First-principles data

Sc8SnSb5 [I-4], neutral Ar interstitial (Ar_i), supercell of 28 atoms
functional: r²SCAN
density of states within about 0.4 eV of the Fermi energy: 0.828 states/eV per atom

LiW15 [R-3m], close pair
functional: HSE06
remark: doubtful: it includes the strain energy of another functional's geometry
energy of the pair relative to the two isolated defects: 0.096 eV

Pt2Cu [P-1], neutral Cu vacancy (V_Cu) (next to 4 Cu and 8 Pt), supercell of 36 atoms
functional: r²SCAN
density of states within about 0.4 eV of the Fermi energy: 0.845 states/eV per atom

KTlSe2 [I4/mcm]
functional: GGA-PBEsol
bulk modulus: 22 GPa

Ni10Au2In3Co [Pmmm]
functional: PET-OMat-S (machine-learned potential)
speed of sound (shear waves, polycrystal): 2.359 km/s
ΘD (elastic): 331.3 K

Hf2SnSe6 [P-31m], sheet, 1 layer
functional: HSE12
calculated smallest direct gap: 1.748 eV

Hf5MoFe4 [P4/mmm], (110)-oriented surface, 6.6 Å slab
functional: HSE06
density of states within about 0.2 eV of the Fermi energy: 0.501 states/eV per atom
spin polarization around the Fermi energy: 2.24 %
maximum local spin moment: 2.760 μB

BaSr2Ca3 [P4/mmm], neutral N interstitial (N_i), supercell of 24 atoms
functional: PBEsol+D3(BJ)
density of states within about 0.4 eV of the Fermi energy: 1.390 states/eV per atom

Nb2TaV2Al [C2/m]
functional: GGA-PBEsol
V/N: 15.9 Å3/atom

Ta5VPt2 [P-4m2], Cu dopant on a Pt site (Cu_Pt), 1 of 8 replaced
functional: GGA-PBEsol
substitution energy: 1.94 eV

TaN [P-62m], (10-10)-oriented surface, 12.0 Å slab
functional: r²SCAN
⟨dNN⟩: 2.084 Å
height difference between the highest and lowest nuclei in the film: 10.19 Å
shortest interatomic distance: 2.041 Å

MgZn2-type GdOs2, neutral Os vacancy (V_Os) (site 2 of 2), in the gadolinium-rich limit, using a cell of 36 atoms
functional: GGA-PBEsol
energy of formation: 1.66 eV

In7PAsSb5 [P1], Se substituting for Sb (site 4 of 5), 1 in 10
functional: r²SCAN
unit-cell edge length a: 4.538 Å
b lattice parameter: 7.833 Å
lattice constant c: 13.51 Å
avg. dopant–NN distance (4 neighbors): 2.794 Å
ΔV_atom/V_atom: -0.227 %

MoRu6Co3 [P3m1], Au dopant on a Ru site (Au_Ru) (site 4 of 6), 16.7% Au doping
functional: HSE06
density of states within about 0.4 eV of the Fermi energy: 0.531 states/eV per atom
spin polarization around the Fermi energy: -18.98 %
total magnetic moment per cell: 7.995 μB
maximum local spin moment: 2.371 μB

Rh2Ga5 [P-1], neutral B interstitial (B_i), supercell of 28 atoms
functional: MGGAC
density of states within about 0.4 eV of the Fermi energy: 0.252 states/eV per atom

ordered Cd0.5Zn0.5Te0.25S0.75 [Cm]
functional: PET-MAD-S 1.6+D3(BJ) (machine-learned potential)
speed of sound (shear waves, polycrystal): 2.006 km/s
ΘD (elastic): 232.4 K